derived from the RPA on the spins' coupling (on r2SCAN+U's orbitals) gives Fe2NiO4 (#24) a ΔE_RPA = E(FM) − E(lowest antiparallel order) of 190 meV per magnetic atom. r2SCAN+rVV10 predicts that Cu2SnTaTe5 (C2221) has a mass per unit volume of 6.67 g/cm³, an energy relative to the most stable decomposition products of 89 meV per atom, a cohesion energy of 3.82 eV/atom and a density of states at the Fermi energy of 0.32 per eV per atom.